First-principles data

Q: What does DFT-PBEsol give for the (10-10) surface of TaMn2 in P63/mmc (4.1 Å film) (remark: doubtful)?
A: The mean nearest-neighbor separation is 2.337 Å, the separation of the film's two opposite outermost atomic planes is 2.528 Å and the minimum atomic pair distance r_min is 2.073 Å.

Task: estimate the DFT-r2SCAN result for a (010)-oriented Ti2CN surface in Cmmm (17.0 Å film).
Answer: mean nearest-neighbor separation 2.096 Å, separation of the film's two opposite outermost atomic planes 15.10 Å and minimum atomic pair distance r_min 1.998 Å